Calculations on LaPdAgSn2 intermetallic (P4/nmm) with r²SCAN yield an Im ε_inter at ħω = 0.5 eV of 47, an Im ε_inter at ħω = 0.75 eV of 30, an Im ε_inter at ħω = 1 eV of 19, an Im ε_inter at ħω = 1.25 eV of 15, an Im ε_inter at ħω = 1.5 eV of 16 and an Im ε_inter at ħω = 2 eV of 15.